DFT results

Q: What does DFT (PBEsol) give for CaCu5-type LaCu5 [P6/mmm]?
A: The mass density is 8.384 g/cm³, the nearest-neighbor distance averaged over all atoms is 2.570 Å, the cell length a is 5.083 Å, the c is 4.043 Å and the mean first-shell distance ⟨R⟩ for the Cu site is 2.512 Å.
In the lab, it shows a = 5.17, c = 4.12 Å (Zn5Ca type).

Task: estimate the DFT (PBEsol) result for InBAsP [Pmm2].
Answer: mass density 5.159 g/cm³, nearest-neighbor distance averaged over all atoms 2.178 Å, cell length a 3.460 Å, cell length b 3.737 Å, c 5.763 Å and mean bond length between the B site and its 4 nearest neighbours 2.097 Å

Q: What does DFT (PBEsol) give for Sn₂STe [Pm]?
A: The mass density is 5.663 g/cm³, the nearest-neighbor distance averaged over all atoms is 2.770 Å, the cell length a is 4.442 Å, the cell length b is 4.235 Å, the c is 6.221 Å and the angle between the a and c axes of the conventional cell is 95.70 °.

Task: estimate the rev-vdW-DF2 result for 1T-palladium diselenide.
Answer: mass density 7.359 g/cm³, nearest-neighbor distance averaged over all atoms 2.543 Å, cell length a 3.779 Å, c 4.823 Å and mean bond length between the Se site and its 3 nearest neighbours 2.543 Å
Measurements on PdSe2 (distorted pyrite-type orthorhombic, Pbca) find a density of 6.77 g/cm³.

Task: estimate the DFT (PBEsol) result for rhombohedral scandium trifluoride [R-3c].
Answer: mass density 2.600 g/cm³, nearest-neighbor distance averaged over all atoms 2.014 Å, cell length a 5.685 Å, c 13.96 Å and mean bond length between the Sc site and its 6 nearest neighbours 2.014 Å
Experimentally, it has a density of 2.62 g/cm³.

Task: estimate the PBE+D3(BJ) result for NbPtS4 [C2/m].
Answer: mass density 6.122 g/cm³, nearest-neighbor distance averaged over all atoms 2.425 Å, cell length a 12.39 Å, cell length b 3.479 Å, c 5.959 Å and angle between the a and c axes of the conventional cell 118.5 °

Task: estimate the rev-vdW-DF2 result for WTiP₂Cl₂ [P-6m2].
Answer: mass density 5.839 g/cm³, nearest-neighbor distance averaged over all atoms 2.537 Å, cell length a 3.002 Å, c 13.28 Å and mean bond length between the Ti site and its 6 nearest neighbours 2.540 Å

Q: What does DFT (PBE) give for TiFeH₂ [Cmmm] (started as P2/m) (remark: not the ground state)?
A: The mass density is 5.878 g/cm³, the nearest-neighbor distance averaged over all atoms is 1.841 Å, the cell length a is 6.127 Å, the c is 2.783 Å and the shortest Fe nearest-neighbor distance is 1.773 Å.
Experimentally, TiFeH2 (phase not stated) has a density of 5.47 g/cm³.

Q: What does DFT (PBE) give for CuCr4AlTe8 [F-43m] (+1.2% uniaxial strain along [110])?
A: The mass density is 5.927 g/cm³, the nearest-neighbor distance averaged over all atoms is 2.667 Å, the shortest Cu nearest-neighbour distance is 2.629 Å, the longest center-to-vertex distance in the Cu coordination polyhedron is 2.629 Å and the average transverse strain is -0.379 %.

Task: estimate the DFT (PBEsol) result for Pb2HfTiO6 [Imm2].
Answer: mass density 9.330 g/cm³, nearest-neighbor distance averaged over all atoms 2.041 Å, cell length a 5.694 Å, cell length b 8.003 Å, c 5.755 Å and mean bond length between the Hf site and its 6 nearest neighbours 2.074 Å

Q: What does DFT (PBE) give for Ba₂ZrHfO₆ [Fm-3m]?
A: The mass density is 7.082 g/cm³, the nearest-neighbor distance averaged over all atoms is 2.278 Å, the cell length a is 8.437 Å and the shortest Zr nearest-neighbor distance is 2.119 Å.

Task: estimate the DFT (r2SCAN) result for PbGeSi₂O₈ [P3m1].
Answer: mass density 3.094 g/cm³, nearest-neighbor distance averaged over all atoms 1.675 Å, cell length a 5.459 Å, c 9.648 Å and mean bond length between the Pb site and its 4 nearest neighbours 1.980 Å

Task: estimate the DFT (PBE) result for PbAl₂HfO₆ [P-3m1].
Answer: mass density 7.161 g/cm³, nearest-neighbor distance averaged over all atoms 1.943 Å, cell length a 3.481 Å, c 11.84 Å and mean bond length between the Hf site and its 8 nearest neighbours 2.188 Å

Q: What does rev-vdW-DF2 give for GeAs₂S₂Te₂ [R-3m]?
A: The mass density is 5.573 g/cm³, the nearest-neighbor distance averaged over all atoms is 2.754 Å, the cell length a is 3.939 Å, the c is 36.04 Å and the mean bond length between the As site and its 3 nearest neighbours is 2.796 Å.

Q: What does DFT (PBEsol) give for Ti₂N₂O [Cmc2₁]?
A: The mass density is 2.858 g/cm³, the nearest-neighbor distance averaged over all atoms is 1.841 Å, the cell length a is 10.01 Å, the cell length b is 5.981 Å, the c is 5.423 Å and the mean bond length between the Ti site and its 4 nearest neighbours is 1.878 Å.

Q: What does PBE+D3(BJ) give for ScB₃N₄ [Pmm2]?
A: The mass density is 2.769 g/cm³, the nearest-neighbor distance averaged over all atoms is 1.498 Å, the cell length a is 2.634 Å, the cell length b is 5.453 Å, the c is 5.572 Å and the mean bond length between the Sc site and its 3 nearest neighbours is 1.961 Å.

Q: What does DFT (PBE) give for Lu₂In₃Al₃ [Pmm2]?
A: The mass density is 7.549 g/cm³, the nearest-neighbor distance averaged over all atoms is 2.988 Å, the cell length a is 4.361 Å, the cell length b is 6.237 Å, the c is 6.269 Å and the mean bond length between the Al site and its 12 nearest neighbours is 3.084 Å.

Q: What does DFT (PBEsol) give for W3Ti [Cmmm]?
A: The mass density is 15.87 g/cm³, the nearest-neighbor distance averaged over all atoms is 2.720 Å, the cell length a is 3.153 Å, the cell length b is 4.479 Å, the c is 8.884 Å and the mean bond length between the Ti site and its 8 nearest neighbours is 2.735 Å.

Task: estimate the DFT (PBEsol) result for Zr₃Ta₃C₄ [P3m1].
Answer: mass density 10.17 g/cm³, nearest-neighbor distance averaged over all atoms 2.202 Å, cell length a 3.198 Å, c 15.95 Å and mean first-shell distance ⟨R⟩ for the Ta site 2.198 Å

Task: estimate the DFT (PBE) result for NaBaIn₃P₄ [P-43m].
Answer: mass density 3.878 g/cm³, nearest-neighbor distance averaged over all atoms 2.695 Å, cell length a 6.457 Å and mean bond length between the Ba site and its 4 nearest neighbours 2.982 Å

Task: estimate the DFT (PBE) result for Lu₂PN [P4/mmm].
Answer: mass density 9.358 g/cm³, nearest-neighbor distance averaged over all atoms 2.591 Å, cell length a 3.664 Å, c 5.220 Å and mean bond length between the Lu site and its 6 nearest neighbours 2.597 Å

Q: What does r2SCAN+D3(BJ) give for H₂O (water) [P4₂nm]?
A: The mass density is 1.689 g/cm³, the nearest-neighbor distance averaged over all atoms is 0.984 Å, the cell length a is 3.349 Å, the c is 3.157 Å and the shortest H nearest-neighbor distance is 0.984 Å.
In the lab, H2O (ice, P63/mmc) shows a density of 916.7 kg/m³, or 0.9167 g/cm³ (273 K).

Q: What does DFT (PBEsol) give for TiGe [Fm-3m]?
A: The mass density is 5.941 g/cm³, the nearest-neighbor distance averaged over all atoms is 2.563 Å, the cell length a is 5.126 Å and the mean bond length between the Ge site and its 6 nearest neighbours is 2.563 Å.
As measured, TiGe (orthorhombic, Pmm2) has a density of 5.86 g/cm³.

Task: estimate the rev-vdW-DF2 result for Zr₂Si₆C₅Ge₃ [P3m1].
Answer: mass density 4.447 g/cm³, nearest-neighbor distance averaged over all atoms 2.057 Å, cell length a 3.266 Å, c 25.43 Å and mean first-shell distance ⟨R⟩ for the Zr site 2.088 Å

Task: estimate the DFT (LDA) result for NiGeAs [F-43m].
Answer: mass density 7.406 g/cm³, nearest-neighbor distance averaged over all atoms 2.467 Å, cell length a 5.698 Å and mean bond length between the Ge site and its 4 nearest neighbours 2.467 Å

Q: What does DFT (LDA) give for Ag₃Sn [P-6m2]?
A: The mass density is 10.23 g/cm³, the nearest-neighbor distance averaged over all atoms is 2.842 Å, the cell length a is 2.993 Å, the c is 9.252 Å and the mean bond length between the Ag site and its 12 nearest neighbours is 2.925 Å.
Experiment gives Ag3Sn (Cu3Ti type (oP8), Pmmn) a density of 9.93 g/cm³.

Task: estimate the DFT (PBEsol) result for Sr₂GaVO₆ [Fm-3m].
Answer: mass density 5.740 g/cm³, nearest-neighbor distance averaged over all atoms 2.051 Å, cell length a 7.683 Å and mean bond length between the Ga site and its 6 nearest neighbours 1.969 Å

Q: What does DFT (PBE) give for Cr₃TiN [R-3m]?
A: The mass density is 6.272 g/cm³, the nearest-neighbor distance averaged over all atoms is 2.086 Å, the cell length a is 5.533 Å, the c is 6.525 Å and the mean bond length between the Ti site and its 12 nearest neighbours is 2.733 Å.

Q: What does DFT (PBE) give for HfSnSe₄ [R-3m]?
A: The mass density is 6.734 g/cm³, the nearest-neighbor distance averaged over all atoms is 2.799 Å, the cell length a is 4.625 Å, the c is 24.48 Å and the mean bond length between the Se site and its 10 nearest neighbours is 3.240 Å.

Task: estimate the DFT (PBEsol) result for ZrSiO₄ (zirconium orthosilicate) [C2].
Answer: mass density 2.173 g/cm³, nearest-neighbor distance averaged over all atoms 1.708 Å and angle between the a and c axes of the conventional cell 90.00 °
Experimentally, ZrSiO4 (zircon (high), I41/amd) has a density of 4.68 g/cm³.

Q: What does DFT (PBEsol) give for Li₄AgAlSn₂ [C2/m]?
A: The mass density is 4.381 g/cm³, the nearest-neighbor distance averaged over all atoms is 2.752 Å, the cell length a is 7.098 Å, the cell length b is 8.264 Å, the c is 5.175 Å and the angle between the a and c axes of the conventional cell is 92.72 °.

Q: What does DFT (PBEsol) give for AuCu [P6₃/mmc]?
A: The mass density is 12.94 g/cm³, the nearest-neighbor distance averaged over all atoms is 2.564 Å, the cell length a is 3.751 Å, the c is 5.488 Å and the mean bond length between the Cu site and its 6 nearest neighbours is 2.564 Å.
In the lab, AuCu (tetra-auricupride, P4/mmm) shows a density of 15.03 g/cm³.